Simulation summary

Task: estimate the GGA-PBEsol result for Sr3ZnN2O [P4/mmm].
Answer: elastic constant C13 41.95 GPa, elastic constant C33 193.4 GPa, elastic constant C44 30.15 GPa, Poisson's ratio (Hill average) 0.265, longitudinal speed of sound in a polycrystal 5.292 km/s and transverse speed of sound in a polycrystal 2.992 km/s

Q: What does HSE give for Ta2Pb [I4/mmm]?
A: The elastic constant C13 is 106.8 GPa, the elastic constant C33 is 267.0 GPa, the elastic constant C44 is 94.18 GPa, the Poisson's ratio (Hill average) is 0.279, the longitudinal speed of sound in a polycrystal is 4.170 km/s and the transverse speed of sound in a polycrystal is 2.308 km/s.

Q: What does HSE06+D3(BJ) give for ZrOHI [R-3m]?
A: The elastic constant C13 is 16.08 GPa, the elastic constant C33 is 80.58 GPa, the elastic constant C44 is 14.83 GPa and the Poisson's ratio (Hill average) is 0.260.

Task: estimate the GGA-PBEsol result for Li2TlI3 [P-4m2].
Answer: elastic constant C13 13.63 GPa, elastic constant C33 29.43 GPa, elastic constant C44 5.35 GPa, Poisson's ratio (Hill average) 0.354, longitudinal speed of sound in a polycrystal 2.281 km/s and transverse speed of sound in a polycrystal 1.086 km/s